amorphous InGaZnO4 of low density (5.24 g/cm³), O atom (bonded to 1 In, 1 Ga and 1 Zn; 2.59 Å from the defect) at an O vacancy (charge 0; the missing O was bonded to 2 Ga and 2 Zn; nearest metals Ga at 1.5 Å, Ga at 1.6 Å, Zn at 2.5 Å, Zn at 3.3 Å and Zn at 3.6 Å)
functional: r2SCAN
remark: not checked against measurements; a learned potential made the glass; with the core hole its sign may differ
O 1s binding energy shift in the initial-state approximation, relative to the O mean in the pristine film: 0.01 eV
O 1s binding energy shift without final-state effects, relative to the same atom in the absence of the defect: -0.06 eV